Calculated properties

formula; symmetry; method; remark; alloy formation enthalpy from the P2/m parent compounds Ge₃SiO₈ and Sn₃SiO₈ [meV per atom]
SnGe₂SiO₈; P2/m; r2SCAN; doubtful: the cell and its end members may not have kept one structure; 34.30
Sn₂GeSiO₈; P2/m; r2SCAN; doubtful: the cell and its end members may not have kept one structure; 28.03